Computed values

We ran r2SCAN meta-GGA on FrTe2O6 (R-3m) and found that its mean atoms-in-molecules (AIM) charge on Fr is 0.92 e, its mean atoms-in-molecules (AIM) charge on Te is 3.24 e and its mean atoms-in-molecules (AIM) charge on O is -1.23 e.
We ran r2SCAN meta-GGA on Ho2Ni2Pb (Cmmm) and found that its mean atoms-in-molecules (AIM) charge on Ho is 1.48 e, its mean atoms-in-molecules (AIM) charge on Ni is -0.98 e and its mean atoms-in-molecules (AIM) charge on Pb is -1.00 e.
We ran r²SCAN+U on MnP2O7 (P63/m) and found that its mean atoms-in-molecules (AIM) charge on Mn is 2.17 e, its mean atoms-in-molecules (AIM) charge on P is 3.91 e and its mean atoms-in-molecules (AIM) charge on O is -1.43 e.
When Gd3Pt2Si4 (C2/m) is calculated with r2SCAN meta-GGA, the mean atoms-in-molecules (AIM) charge on Gd is 1.66 e, the mean atoms-in-molecules (AIM) charge on Pt is -2.09 e and the mean atoms-in-molecules (AIM) charge on Si is -0.20 e.
We ran r2SCAN meta-GGA on TaNb6Ga (Pm-3) and found that its mean atoms-in-molecules (AIM) charge on Ta is -0.41 e, its mean atoms-in-molecules (AIM) charge on Nb is 0.24 e and its mean atoms-in-molecules (AIM) charge on Ga is -1.01 e.
We ran r2SCAN meta-GGA on Ta2WB2 (P4/mbm) and found that its mean atoms-in-molecules (AIM) charge on Ta is 1.33 e, its mean atoms-in-molecules (AIM) charge on W is -0.08 e and its mean atoms-in-molecules (AIM) charge on B is -1.29 e.
When C13H14N6O2 (P-1) is calculated with r²SCAN+rVV10, the mean atoms-in-molecules (AIM) charge on C is 0.43 e, the mean atoms-in-molecules (AIM) charge on H is 0.10 e, the mean atoms-in-molecules (AIM) charge on O is -1.19 e and the mean atoms-in-molecules (AIM) charge on N is -0.75 e.
We ran r2SCAN meta-GGA on Ca2LaAgF8 (I4/mmm) and found that its mean atoms-in-molecules (AIM) charge on Ag is 0.80 e, its mean atoms-in-molecules (AIM) charge on Ca is 1.71 e, its mean atoms-in-molecules (AIM) charge on La is 2.36 e and its mean atoms-in-molecules (AIM) charge on F is -0.82 e.
When Rb2ZnPd3F12 (C2/m) is calculated with r2SCAN meta-GGA, the mean atoms-in-molecules (AIM) charge on Rb is 0.94 e, the mean atoms-in-molecules (AIM) charge on Zn is 1.55 e, the mean atoms-in-molecules (AIM) charge on Pd is 1.52 e and the mean atoms-in-molecules (AIM) charge on F is -0.67 e.
When Mg2InN (P63/mmc) is calculated with r2SCAN meta-GGA, the mean atoms-in-molecules (AIM) charge on Mg is 1.64 e, the mean atoms-in-molecules (AIM) charge on In is -0.77 e and the mean atoms-in-molecules (AIM) charge on N is -2.52 e.
When CaZn6Ga6 (Immm) is calculated with r2SCAN meta-GGA, the mean atoms-in-molecules (AIM) charge on Ca is 1.36 e, the mean atoms-in-molecules (AIM) charge on Zn is -0.05 e and the mean atoms-in-molecules (AIM) charge on Ga is -0.18 e.
We ran r2SCAN meta-GGA on PdAuZn2 (Pmma) and found that its mean atoms-in-molecules (AIM) charge on Pd is -0.46 e, its mean atoms-in-molecules (AIM) charge on Au is -0.64 e and its mean atoms-in-molecules (AIM) charge on Zn is 0.55 e.
When Ag2Se2O7 (C2/m) is calculated with r2SCAN meta-GGA, the mean atoms-in-molecules (AIM) charge on Ag is 0.82 e, the mean atoms-in-molecules (AIM) charge on Se is 2.90 e and the mean atoms-in-molecules (AIM) charge on O is -1.06 e.
When Tb2Ru3Ge5 (Ibam) is calculated with r2SCAN meta-GGA, the mean atoms-in-molecules (AIM) charge on Tb is 1.62 e, the mean atoms-in-molecules (AIM) charge on Ru is -0.73 e and the mean atoms-in-molecules (AIM) charge on Ge is -0.21 e.
When Tm5Ir3 (P4/ncc) is calculated with r2SCAN meta-GGA, the mean atoms-in-molecules (AIM) charge on Tm is 1.45 e and the mean atoms-in-molecules (AIM) charge on Ir is -2.42 e.
We ran r²SCAN+rVV10 on K2ReOCl5 (Pnma) and found that its mean atoms-in-molecules (AIM) charge on K is 0.87 e, its mean atoms-in-molecules (AIM) charge on Re is 2.08 e, its mean atoms-in-molecules (AIM) charge on O is -0.73 e and its mean atoms-in-molecules (AIM) charge on Cl is -0.62 e.
When Sr2RhPt3Sb4 (P-4m2) is calculated with r2SCAN meta-GGA, the mean atoms-in-molecules (AIM) charge on Sr is 1.45 e, the mean atoms-in-molecules (AIM) charge on Rh is -0.62 e, the mean atoms-in-molecules (AIM) charge on Pt is -1.12 e and the mean atoms-in-molecules (AIM) charge on Sb is 0.27 e.
When Y2Ga4Al3 (Cmce) is calculated with r2SCAN meta-GGA, the mean atoms-in-molecules (AIM) charge on Y is 1.55 e, the mean atoms-in-molecules (AIM) charge on Ga is -1.42 e and the mean atoms-in-molecules (AIM) charge on Al is 0.85 e.
When Li2CaUSe4 (P2/m) is calculated with r2SCAN meta-GGA, the mean atoms-in-molecules (AIM) charge on Li is 0.91 e, the mean atoms-in-molecules (AIM) charge on Ca is 1.48 e, the mean atoms-in-molecules (AIM) charge on U is 1.98 e and the mean atoms-in-molecules (AIM) charge on Se is -1.32 e.
We ran r2SCAN meta-GGA on CoNiB2 (Amm2) and found that its mean atoms-in-molecules (AIM) charge on Co is 0.33 e, its mean atoms-in-molecules (AIM) charge on Ni is 0.23 e and its mean atoms-in-molecules (AIM) charge on B is -0.28 e.
When Ba2MgAu2 (Ibam) is calculated with r2SCAN meta-GGA, the mean atoms-in-molecules (AIM) charge on Ba is 1.21 e, the mean atoms-in-molecules (AIM) charge on Mg is 1.33 e and the mean atoms-in-molecules (AIM) charge on Au is -1.88 e.
We ran r2SCAN meta-GGA on TlAg2AlF6 (R-3) and found that its mean atoms-in-molecules (AIM) charge on Tl is 0.90 e, its mean atoms-in-molecules (AIM) charge on Ag is 0.78 e, its mean atoms-in-molecules (AIM) charge on Al is 2.63 e and its mean atoms-in-molecules (AIM) charge on F is -0.85 e.
When YRhSi3 (Cmmm) is calculated with r2SCAN meta-GGA, the mean atoms-in-molecules (AIM) charge on Y is 1.73 e, the mean atoms-in-molecules (AIM) charge on Rh is -1.77 e and the mean atoms-in-molecules (AIM) charge on Si is 0.01 e.
When U2Mo (Fmmm) is calculated with r2SCAN meta-GGA, the mean atoms-in-molecules (AIM) charge on U is 0.20 e and the mean atoms-in-molecules (AIM) charge on Mo is -0.39 e.